DFT results

[r2SCAN] a-InZnO (In:Zn = 2:1), O atom (bonded to 3 In; 2.67 Å from the defect) at interstitial H (charge -1; as H on metal; nearest metals In at 1.8 Å, In at 1.9 Å, Zn at 2.9 Å, In at 3.0 Å and In at 3.2 Å) (remark: such values missed their lab check; a learned potential made the glass; usually not the lowest form at this charge): ¹⁷O quadrupolar coupling constant C_Q = 4.54 MHz, EFG asymmetry parameter η = 0.36
[RPBE on r²SCAN geometries] TiTaN2 (#141), interstitial indium diffusion, ordered alloy (remark: not checked against measurements): migration energy along [100] = 1.73 eV, barrier to long-range 3D migration = 2.11 eV, formation energy of the highest transition state for In migration, referenced to bulk In = 13.93 eV, energy cost of the true interstitial over the most stable form, where it replaces a host atom on its site = 0.32 eV, Em for the direct interstitial mechanism, solute never residing on a host site = 1.84 eV
[r²SCAN-D4/SMD//B3LYP-D4 with no outer waters] aqueous conversion of [Ga(C6H12NO4)(H2O)2]²⁺ (octahedral, singlet, ligand bound by 2 alcohol OH, 1 amine N and 1 carboxyl O, protonated at coordinated alcohol O ×2) to [Ga(C6H12NO4)(H2O)3]²⁺ (octahedral, singlet, ligand bound by 1 alcohol OH, 1 amine N and 1 carboxyl O, protonated at alcohol O and coordinated alcohol O), balanced by liquid water; ligand, in any protonation state: bicinate (remark: not checked against measurements): change in standard Gibbs free energy at 25 °C = 3.2 kJ/mol
[r²SCAN molecular dynamics] freestanding graphene, one impact of a neutral 25 eV Cl atom, 0° incidence along the surface normal, b = 1.10 Å and b = 1.11 Å for two top-layer C atoms, Ts = 0 K (remark: not checked against measurements; one trajectory, not a mean): residual broken-bond count in the slab = 0.00